{"formula": "Zn_4 cluster on the clean Ta-terminated θ-TaN(0001) surface", "case": "non-reacted adsorption configuration", "xc": "DFT (PBEsol)", "remark": "the same calculation in r2SCAN+rVV10 missed its lab check; a larger cell may hold a lower, longer shape; the heaped form may be barely stable, or a saddle", "heaped or upright minus flat-lying energy difference [eV]": 1.21}
{"formula": "zinc cluster (n = 3) on a monolayer MoS2 support", "case": "non-reacted adsorption configuration", "xc": "r²SCAN+rVV10", "remark": "this method missed its lab check; the heaped form may be barely stable, or a saddle", "heaped or upright minus flat-lying energy difference [eV]": 0.69}
{"formula": "supported Mg_6 cluster on bare β-phase Si3N4(0001)", "case": "non-reacted adsorption configuration", "xc": "HSE06+D3(BJ)//r²SCAN+rVV10", "remark": "the same calculation in r2SCAN+rVV10 missed its lab check; an atom lies within the surface; the program warned about an electronic state; the surface is metastable, as it has a lower form; the flat form isn't level", "heaped or upright minus flat-lying energy difference [eV]": 0.96}
{"formula": "manganese cluster (n = 3) on a monolayer MoSe2 support", "case": "non-reacted adsorption configuration", "xc": "r²SCAN+rVV10", "remark": "this method missed its lab check; rests on an intact structure that is metastable against reacting with the surface", "heaped or upright minus flat-lying energy difference [eV]": 0.10}